(112̄6) ilmenite-type magnesium metagermanate surface; r2SCAN meta-GGA; γ_surf 1.41 J/m2
(101̄0) GdCdSn surface (P6̄2m); r2SCAN meta-GGA; γ_surf 0.85 J/m2
(411) TiFe₇ surface (Im3̄m); r2SCAN meta-GGA; γ_surf 2.53 J/m2
(011̄2) delafossite copper(I) aluminate surface (R3̄m); r2SCAN meta-GGA; γ_surf 1.09 J/m2
(110) pyrochlore Ca₂Ru₂O₇ surface; r2SCAN meta-GGA; γ_surf 1.32 J/m2
(202̄1) Mg₃Ag surface (P6₃/mmc); r2SCAN meta-GGA; γ_surf 0.83 J/m2
(110) Cu₂InAlSe₂S₂ surface (C2); r2SCAN meta-GGA; γ_surf 0.46 J/m2
(211) Th₃Cd₂C surface (P4₁32); r2SCAN meta-GGA; γ_surf 1.11 J/m2
MgRh6As4 (P-6m2), (11-22) surface; r2SCAN meta-GGA; γ_surf 1.25 J/m2
(201̄) LiTi₃O₆ surface (Cm); r2SCAN meta-GGA; γ_surf 0.94 J/m2
(102) KY(SeO₃)₂ surface (Pnma); r2SCAN meta-GGA; γ_surf 0.41 J/m2
HZO (HfZrO₄) (P4̄m2), (100) slab; r2SCAN meta-GGA; γ_surf 1.52 J/m2
dysprosium orthogallate (DyGaO₃) (Pnma), (001) slab; r2SCAN meta-GGA; γ_surf 1.59 J/m2
(101̄0) Sc₃Cu₂Ga surface (P3̄m1); r2SCAN meta-GGA (remark: perhaps lowered by a distortion); γ_surf 1.41 J/m2
(0001) Zr₃O surface (R3̄c); r2SCAN meta-GGA; γ_surf 1.94 J/m2
(411) La₄Te₃ surface (I4̄3d); r2SCAN meta-GGA; γ_surf 0.76 J/m2
(101) Sn₂MoO₆ surface (P4₂/mnm); r2SCAN meta-GGA; γ_surf 0.54 J/m2
(001) LaVN₃ surface (P1); r2SCAN meta-GGA; γ_surf 0.90 J/m2
(103) La₄SnBi₂ surface (I4̄2d); r²SCAN+rVV10; γ_surf 0.95 J/m2
antifluorite Rb2O (Fm-3m), (331) surface; r²SCAN+rVV10; γ_surf 0.34 J/m2
(401̄) Li₅Mg₂Ag₅ surface (C2/m); r2SCAN meta-GGA (remark: perhaps lowered by a distortion); γ_surf 0.73 J/m2
(101̄2) Y₂CTe surface (P6₃/mmc); r²SCAN+rVV10; γ_surf 1.13 J/m2
(401) Ba₃Cu₄As₄ surface (C2/m); r2SCAN meta-GGA (remark: perhaps lowered by a distortion); γ_surf 0.65 J/m2
kotulskite (palladium monotelluride), (101̄0) slab; DFT (PBEsol); γ_surf 0.57 J/m2
Heusler Ni2MnGe (Fm-3m), (110) surface; r2SCAN meta-GGA; γ_surf 1.38 J/m2
(100) ZrSnO₄ surface (Cmmm); r²SCAN+rVV10; γ_surf 1.36 J/m2
PbLa2S4 (I-42d), (112) surface; r²SCAN+rVV10; γ_surf 0.75 J/m2
(100) Mg₂Zn₃SeS₄ surface (I4̄m2); r2SCAN meta-GGA; γ_surf 0.55 J/m2
(111) Sr₂Ru₃O₁₀ surface (C2); r2SCAN meta-GGA (remark: may be polar); γ_surf 0.70 J/m2
(203̄) Ba₄UN₄ surface (C2/m); r2SCAN meta-GGA; γ_surf 0.34 J/m2
(011̄8) MgTi₃Co₄ surface (R3̄m); r2SCAN meta-GGA; γ_surf 2.28 J/m2
(112̄2) Sc₃Tc surface (P6₃/mmc); r²SCAN+rVV10 (remark: perhaps lowered by a distortion); γ_surf 1.37 J/m2